First-principles data

[DD-PBE0 on HSE06 geometries] HfO2 (hafnium dioxide) in Pca21, complex formed by an oxygen self-interstitial and a silicon substitutional on hafnium, charge +1, spin 1/2, about C1 symmetry (remark: the electron may be partly the host's own): N↑ − N↓ summed over all Hf atoms = 0.01 electrons, N↑ − N↓ summed over all O atoms = 1.00 electrons, N↑ − N↓ summed over all Si atoms = -0.01 electrons